Computed values

monoclinic Al₆Ni₃PtCo₂ (No. 10) by r²SCAN -> minimum interatomic distance 2.434 angstrom
monoclinic AlGa₂B₂As₅ (No. 8) by HSE06 -> minimum interatomic distance 2.089 angstrom
monoclinic Pb₂SrCs₂Se₄ (No. 12) by HSE06 -> minimum interatomic distance 2.718 angstrom
Co2Pd3Ni4 (C2/m) by r²SCAN -> minimum interatomic distance 2.450 angstrom